According to DFT-r2SCAN, La6Ag3Al (P21/m) has a resistivity times mean free path along worst axis of 47.6 ×10⁻¹⁶ Ω m². According to DFT-r2SCAN, Zr3Co2RhGa3 (No. 189) has an interband ε2 (0.5 eV) of 61, an interband ε2 (0.75 eV) of 16, an interband ε2 (1 eV) of 16, an interband ε2 (1.25 eV) of 18, an interband ε2 (1.5 eV) of 16 and an interband ε2 (2 eV) of 28. At the DFT-r2SCAN level, Y3IrPt2In3 (No. 189) shows a permittivity at 633 nm (ε1) of 2.9 and a permittivity at 633 nm (ε2) of 14. At the DFT-r2SCAN level, MnPd4Pt2 (P1) shows a net moment of 0.00 μB/atom. According to r2SCAN+rVV10, MgPTe3 (No. 148) has an energy above hull of 47 meV/atom, a cohesive energy of 2.96 eV/atom, a density of 4.85 g/cm³ and a formation energy with spin-orbit coupling of -0.378 eV/atom. According to r2SCAN+U, CuTcO4Br (C2/m) has an energy of formation of -1.15 eV/atom. At the DFT-r2SCAN level, Hf4TaFe5 (No. 123) shows a nearest neighbours (Ta–Fe) of 2.64 Å and a nearest neighbours (Hf–Fe) of 2.69 Å. According to DFT-r2SCAN, LaMgPtAl (Cmc21) has a unscreened plasma energy of free electrons of 3.13 eV, a least unscreened plasma energy over polarisations of 2.88 eV, a lowest plasmon of 12.68 eV, a sunlight absorbed by an opaque piece of 43 %, a daylight through a 10 nm film of 22 % and a width of hyperbolic range of 0.00 eV.